Within PBEsol, Cd1 Sn5 Te6 (space group C2/m) (+3% uniaxial strain along [010], other dimensions held) is found to have an energy relative to the unstrained structure of 6.034 meV atom⁻¹ and a uniaxial stress (tension positive) of 2.227 GPa.